DFT results

Task: estimate the hybrid DFT (HSE06) result for Pb₂HfCaO₆ (P4mm, No. 99) (on the lattice of BaHfPb2O6) (remark: doubtful: two programs disagree under PBEsol).
Answer: mean bond length between the Ca site and its 12 nearest neighbours 2.950 Å